Calculated properties

According to r²SCAN+rVV10, P4/nmm SnO(001) on a F-43m NbRuSb(100) substrate has a work of separation of 1.24 J/m2, a d_min (film–substrate) of 2.54 angstrom and an interface dipole potential step ΔV of 0.32 eV.
According to r²SCAN+rVV10, P-42_1m BaS3(100) on a P6_3mc BeO(10-10) substrate has a work of separation of 0.69 J/m2, a d_min (film–substrate) of 2.18 angstrom and an interface dipole potential step ΔV of -0.01 eV.
At the r²SCAN with hybrid band edges level, a-NbYO4/GaN (remark: a learned potential made the glass; this method failed a lab check: barrier for electrons) shows a conduction band offset Ec(NbYO4) − Ec(GaN) of 0.962 eV.
At the a dielectric-dependent hybrid+SOC level, the junction between β-Al0.25In0.25Ga1.5O3 and β-Al1.25Ga0.75O3, coherently strained to (010)-oriented β-Al0.25Ga1.75O3 shows a conduction band offset Ec(β-Al1.25Ga0.75O3) − Ec(β-Al0.25In0.25Ga1.5O3) of 1.338 eV, a calculated bandgap of β-Al0.25In0.25Ga1.5O3 of 5.039 eV and a calculated bandgap of β-Al1.25Ga0.75O3 of 6.448 eV.
According to r²SCAN+rVV10, the I-42d CuGaSe2(110)/I-42d MgSiAs2(110) heterojunction (remark: this method missed its lab check) has a valence band offset Ev(CuGaSe2) − Ev(MgSiAs2) of 0.47 eV and a conduction band offset Ec(CuGaSe2) − Ec(MgSiAs2) of -0.40 eV.
According to r²SCAN+rVV10 with dielectric-dependent hybrid r²SCAN band edges, the F-43m CuBr(100)/F-43m GaP(100) heterojunction, fit 2 (remark: not checked against measurements) has a valence band offset Ev(CuBr) − Ev(GaP) of 0.10 eV and a conduction band offset Ec(CuBr) − Ec(GaP) of 0.47 eV.
According to r²SCAN with HSE06 band edges, the interface between W3Hf and a-HfSiO4 (remark: a learned potential made the glass; doubtful) has a p-type barrier height of 4.813 eV.
At the r2SCAN level, the SiGe(110)/TaTe2 interface shows an interfacial energy γ of 0.96 J/m2.
According to r²SCAN+rVV10, the B-terminated aluminium diboride-type AlB2(0001)–Ag(111) interface has a work of separation of 2.14 J/m2, a metal–substrate work of adhesion Wa (not exceeding 2σ_metal) of 2.14 J/m2, a Young contact angle θY of 44 deg and an interface distance d_int of 2.14 angstrom.
According to r²SCAN with hybrid band edges, a-P0.6Al0.4O2.1/GaN (remark: a learned potential made the glass; this method failed a lab check: barrier for electrons) has a conduction band offset Ec(P0.6Al0.4O2.1) − Ec(GaN) of 3.724 eV.
At the r²SCAN+rVV10 with HSE06 band edges level, the Fm-3m Ar(110)/P6_3mc ZnO(11-20) heterojunction shows a valence band offset Ev(Ar) − Ev(ZnO) of -4.44 eV and a conduction band offset Ec(Ar) − Ec(ZnO) of 3.45 eV.
At the a dielectric-dependent hybrid+SOC level, the junction between Sr0.5Pb0.5Sn0.25Ti0.75O3 and La0.5Y0.5ScO3, coherently strained to (001)-oriented La0.5Y0.5ScO3 shows a valence band offset Ev(Sr0.5Pb0.5Sn0.25Ti0.75O3) − Ev(La0.5Y0.5ScO3) of 0.783 eV, a calculated bandgap of Sr0.5Pb0.5Sn0.25Ti0.75O3 of 2.795 eV and a calculated bandgap of La0.5Y0.5ScO3 of 6.313 eV.
At the r²SCAN+rVV10 level, the lithium metasilicate-type Li2SiO3(100)–Cu(001) interface (remark: this method failed a lab check: a work of adhesion's change between two substrates) shows a work of separation of 0.54 J/m2, a metal–substrate work of adhesion Wa (not exceeding 2σ_metal) of 0.54 J/m2 and a Young contact angle θY of 137 deg.
At the r²SCAN+rVV10 level, P4/nmm WO3(001) on a P-42_1m AgYTe2(001) substrate shows a work of separation of 0.90 J/m2, a d_min (film–substrate) of 2.37 angstrom and an interface dipole potential step ΔV of 1.91 eV.
According to dielectric-dependent PBE0, a-Mg0.7Hf0.3O0.95N0.24/4H-SiC (remark: a learned potential made the glass) has a calculated band-gap energy of the gate insulator of 4.645 eV.
According to r²SCAN+rVV10 with HSE06 band edges, Cmcm CrB(021) on R-3 ZnTiO3(01-15) (remark: this method failed a lab check: a barrier's change between two metals on one substrate) has an n-type barrier height of 1.27 eV and a p-type barrier height of 3.49 eV.
According to r²SCAN with HSE06 band edges, Ca on ZnS(110) (remark: this method failed a lab check: a barrier's change between two contacts on one III–V crystal; this method failed a lab check: a barrier's change between two nitrides or other such compounds on Si or Ge) has an n-type barrier height of 0.72 eV and a p-type barrier height of 2.63 eV.
According to r²SCAN+rVV10, Fm-3m YSe(100) on a Fd-3m LaNi2(100) substrate has a work of separation of 1.52 J/m2, a d_min (film–substrate) of 2.38 angstrom and a contact potential difference (CPD) of -0.76 eV.
At the r²SCAN+rVV10 with HSE06 band edges level, the trigonal boria-type B2O3(01−11)–Au(111) interface shows an n-type barrier height of 3.84 eV.
At the r²SCAN+rVV10 level, R-3m Sb2Te3(0001) on a P6_3mc CdSe(0001)A substrate shows a work of separation of 0.36 J/m2, a d_min (film–substrate) of 3.19 angstrom and an interface dipole potential step ΔV of -0.47 eV.
At the r²SCAN+rVV10 level, R-3 ZnSnF6(01-12) on a P4_2/nmc ZrO2(100) substrate shows a work of separation of 0.49 J/m2, a d_min (film–substrate) of 2.24 angstrom and an interface dipole potential step ΔV of -0.07 eV.
According to r²SCAN+rVV10 with HSE06 band edges, the Pn-3m SiC2N4(111)/Fm-3m Mg2Sn(111) heterojunction has a valence band offset Ev(SiC2N4) − Ev(Mg2Sn) of -3.11 eV and a conduction band offset Ec(SiC2N4) − Ec(Mg2Sn) of 2.41 eV.
At the r²SCAN+rVV10 level, Pnma ZrPtGe(100) on a R-3m NaTmS2(10-14) substrate (remark: this method failed a lab check: work of separation) shows a work of separation of 1.75 J/m2.
At the r²SCAN+rVV10 level, In(101) on Ti-ended Ti2AlN(0001) (211 MAX structure) shows a work of separation of 3.00 J/m2, a metal–substrate work of adhesion Wa (not exceeding 2σ_metal) of 1.03 J/m2, a Young contact angle θY of 0 deg and an interface distance d_int of 2.33 angstrom.
According to r²SCAN+rVV10, the TaN(110) (rock salt type)–TiAl(101) interface has an interface distance d_int of 2.07 angstrom.
At the r²SCAN+rVV10 level, I4/mmm XeF2(101) on a P3_121 Te(10-10) substrate shows a work of separation of 0.22 J/m2, a d_min (film–substrate) of 3.02 angstrom and an interface dipole potential step ΔV of 0.33 eV.
According to r²SCAN+rVV10 with HSE06 band edges, the Fm-3m PbTe(100)/R-3m CdCl2(0001) heterojunction has a valence band offset Ev(PbTe) − Ev(CdCl2) of 4.16 eV.
At the HSE06 level, Sn substituting for Al or Ga at the Al0.25Ga0.75N/GaN(0001) interface (2.85·10¹⁴ at./cm²) shows an E(Ga site, bulk GaN) − E(main interface site) of -0.03 eV, a relative energy (substituting for Ga in atomic layer 3 of GaN, vs. main interface site) of 0.00 eV, an energy on the Ga site in the first atomic layer of GaN relative to the main interface site of 0.03 eV and an E(Ga site, bulk Al0.25Ga0.75N) − E(main interface site) of 0.07 eV.
At the r²SCAN+rVV10 with HSE06 band edges level, Pnma BaCO3(101) on Cmc21 SrBi2Ta2O9(100) shows a valence band offset Ev(BaCO3) − Ev(SrBi2Ta2O9) of 0.37 eV and a conduction band offset Ec(BaCO3) − Ec(SrBi2Ta2O9) of 2.90 eV.
At the r²SCAN with HSE06 band edges level, the GaN(000-1)/Yb3Ge5 interface (remark: this method failed its lab check) shows an n-type barrier height of 1.06 eV and a p-type barrier height of 2.09 eV.
According to r²SCAN with hybrid band edges, a-Sm0.7B0.3O1.5/Si (remark: a learned potential made the glass; this method failed its lab check; 4f levels left out) has a conduction band offset Ec(Sm0.7B0.3O1.5) − Ec(Si) of 2.114 eV and a valence band offset Ev(Si) − Ev(Sm0.7B0.3O1.5) of 2.889 eV.
According to r²SCAN+rVV10, P63/mmc Pt2Si3(10-10) on Pnnm CrB4(101) has a work of separation of 2.60 J/m2, a d_min (film–substrate) of 2.09 angstrom and a contact potential difference (CPD) of -0.39 eV.